SnGeSi8 (Cm, #8) | N12 | average electron effective mass: 0.26 mₑ
CaCs2ClI3 (Immm, #71) | GGA-PBEsol | average electron effective mass: 0.33 mₑ
HgTeSeS (C2/m, #12) | r2SCAN+D4 | average electron effective mass: 0.28 mₑ
AgNaTe (P63/mmc, #194) | r²SCAN | average electron effective mass: 0.09 mₑ
LiSrRhF6 (P312) | HSE06 (remark: doubtful) | average electron effective mass: 5.69 mₑ
Pb3SnTe4 (Pm-3m, #221) | r2SCAN+rVV10 (remark: doubtful: the gap is so narrow that the bands may be inverted) | average electron effective mass: 0.08 mₑ
PbSrNa2I6 (R3, #146) | LDA (remark: doubtful) | average electron effective mass: 1.18 mₑ
AlGa4Sb5 (I-4, #82) | mTASK | average electron effective mass: 0.06 mₑ
PtHfO4 (I41md, #109) | GGA-PBEsol | average electron effective mass: 0.99 mₑ
GeSnO3 (R-3c, #167) | r²SCAN (remark: doubtful) | average electron effective mass: 1.29 mₑ
Al2Ga2TeSe5 (Cm, #8) | LDA | average electron effective mass: 0.36 mₑ
CaSrNCl (R-3m, #166) | SCAN+rVV10 | average electron effective mass: 0.55 mₑ
BaBO3 (P1, #1) | AM05 | average electron effective mass: 0.99 mₑ
WRe2S2Se4 (Cm) | HSE06+D3(BJ) | average electron effective mass: 0.66 mₑ
Cs3TaTe2Po2 (Fmm2) | mBEEF | average electron effective mass: 0.95 mₑ
NaAgZnS2 (P3m1) | r²SCAN (remark: doubtful: the gap is so narrow that the bands may be inverted) | average electron effective mass: 0.16 mₑ